formula, case, theory, remark, result
amorphous InGaO_x (In/Ga = 1/5), "O atom (bonded to 3 Ga; 3.69 Å from the defect) at an O vacancy holding one H (charge -1; as H on metal; the missing O was bonded to 1 In and 2 Ga; nearest metals Ga at 1.7 Å, In at 1.9 Å, Ga at 2.1 Å, Ga at 3.1 Å and Ga at 3.6 Å)", r2SCAN, "such values missed their lab check; a learned potential made the glass; metals trap two of the electrons, and in HSE06 such forms are almost never as stable as charge +1", quadrupole coupling C_Q of ¹⁷O 4.93 MHz; field-gradient asymmetry η 0.42
amorphous GaZnO_x (Ga/Zn = 1/5), "O atom (of a hydroxyl; neighbours Zn at 2.02 Å (which has 4 O), Zn at 2.06 Å (4 O), Zn at 2.07 Å (2 O); H at 1.017 Å; 1.02 Å from the defect) at interstitial H (charge -1; as a hydroxyl; nearest metals Zn at 2.5 Å, Zn at 2.5 Å, Zn at 2.6 Å, Zn at 2.6 Å and Zn at 2.9 Å)", r2SCAN, "such values missed their lab check; a learned potential made the glass; it may ionize in a larger cell; metals trap two of the electrons, and in HSE06 such forms are almost never as stable as charge +1; includes a lasting rearrangement of the glass; the sign means little, as η is near 1", quadrupole coupling C_Q of ¹⁷O 2.66 MHz; field-gradient asymmetry η 0.90
amorphous InZnO_x (In/Zn = 2/1), "O atom (bonded to 3 In; 2.09 Å from the defect) at interstitial H (charge -1; as a hydroxyl; nearest metals In at 2.4 Å, In at 2.7 Å, In at 2.7 Å, In at 3.3 Å and In at 3.4 Å)", LAK on r2SCAN geometries, "such values missed their lab check; a learned potential made the glass; it may ionize in a larger cell; metals trap two of the electrons, and in HSE06 such forms are almost never as stable as charge +1", quadrupole coupling C_Q of ¹⁷O 4.30 MHz
amorphous In-Ga-Zn oxide (In:Ga:Zn = 2:3:1), "O atom (of a hydroxyl; neighbours Ga at 1.88 Å (which has 4 O), In at 2.22 Å (5 O); H at 0.978 Å; 0.98 Å from the defect) at interstitial H (charge +1; as a hydroxyl; nearest metals Ga at 2.3 Å, Zn at 2.5 Å, In at 2.6 Å, Ga at 3.0 Å and In at 3.2 Å)", HSE06 on r2SCAN geometries, such values missed their lab check; a learned potential made the glass, quadrupole coupling C_Q of ¹⁷O 7.85 MHz; field-gradient asymmetry η 0.55
amorphous InZnO_x (In/Zn = 1/2), "O atom (bonded to 1 In and 2 Zn; to 2 In and 2 Zn without the defect; 2.53 Å from the defect) at an O vacancy with two H 4.3 Å away (charge 0; as two H on metals; the missing O was bonded to 4 In; the metals nearest to the vacant site are In at 2.2 Å, In at 2.7 Å, In at 2.7 Å, In at 2.9 Å and Zn at 3.0 Å)", r2SCAN, "such values missed their lab check; a learned potential made the glass; includes a lasting rearrangement of the glass; the sign means little, as η is near 1", quadrupole coupling C_Q of ¹⁷O 4.40 MHz; field-gradient asymmetry η 0.91
amorphous In-Ga-Zn oxide (In:Ga:Zn = 1:4:1), "O atom (bonded to 2 In and 1 Ga; 2.70 Å from the defect) at an O vacancy holding two H (charge 0; as two H on metals; the missing O was bonded to 3 Ga; nearest metals Ga at 2.1 Å, Ga at 2.3 Å, Ga at 2.9 Å, Zn at 3.0 Å and Ga at 3.2 Å)", HSE06 on r2SCAN geometries, such values missed their lab check; a learned potential made the glass; includes a lasting rearrangement of the glass, quadrupole coupling C_Q of ¹⁷O 5.58 MHz
amorphous Ga2O3, "O atom (bonded to 3 Ga; 3.64 Å from the defect) at interstitial H (charge -1; as H on metal; nearest metals Ga at 1.6 Å, Ga at 2.8 Å, Ga at 2.9 Å, Ga at 3.0 Å and Ga at 3.2 Å)", HSE06 on r2SCAN geometries, such values missed their lab check; a learned potential made the glass; usually not the lowest form at this charge, quadrupole coupling C_Q of ¹⁷O 6.34 MHz
amorphous InGaO_x (In/Ga = 2/1), "O atom (bonded to 3 In and 1 Ga; 3.25 Å from the defect) at an O vacancy (charge +2; the missing O was bonded to 3 In; nearest metals In at 1.8 Å, In at 2.1 Å, In at 2.5 Å, In at 3.3 Å and Ga at 3.3 Å)", LAK on r2SCAN geometries, such values missed their lab check; a learned potential made the glass; includes a lasting rearrangement of the glass, quadrupole coupling C_Q of ¹⁷O -1.75 MHz
amorphous InGaZnO4 (cooled at 3 K/ps), "O atom (bonded to 3 Ga; 3.09 Å from the defect) at an O vacancy holding one H (charge -1; as H on metal; the missing O was bonded to 2 In and 1 Zn; nearest metals In at 1.8 Å, In at 1.9 Å, Zn at 2.2 Å, Ga at 3.3 Å and Zn at 3.5 Å)", HSE06 on r2SCAN geometries, "such values missed their lab check; a learned potential made the glass; it may ionize in a larger cell; metals trap two of the electrons, and in HSE06 such forms are almost never as stable as charge +1", quadrupole coupling C_Q of ¹⁷O 5.48 MHz
amorphous InGaO_x (In/Ga = 1/1), "O atom (bonded to 1 In and 2 Ga; 3.35 Å from the defect) at interstitial H (charge +1; as a hydroxyl; nearest metals Ga at 2.3 Å, Ga at 2.4 Å, Ga at 2.7 Å, Ga at 2.8 Å and In at 2.9 Å)", LAK on r2SCAN geometries, such values missed their lab check; a learned potential made the glass, quadrupole coupling C_Q of ¹⁷O 5.16 MHz
amorphous InGaO_x (In/Ga = 3/1), "O atom (bonded to 3 In; to 3 In and 1 Ga without the defect; 2.69 Å from the defect) at interstitial H (charge -1; as a hydroxyl; nearest metals Ga at 2.3 Å, In at 2.4 Å, Ga at 2.6 Å, In at 2.6 Å and In at 3.4 Å)", LAK on r2SCAN geometries, "such values missed their lab check; a learned potential made the glass; it may ionize in a larger cell; metals trap two of the electrons, and in HSE06 such forms are almost never as stable as charge +1", quadrupole coupling C_Q of ¹⁷O 5.60 MHz
a-In–Ga–Zn–O with cation ratio In:Ga:Zn = 1:3:6, "O atom (bonded to 1 In, 1 Ga and 2 Zn at 1.89 to 2.36 Å), defect-free, quenched sample 6", r2SCAN with semicore states, such values missed their lab check; a learned potential made the glass, quadrupole coupling C_Q of ¹⁷O 3.42 MHz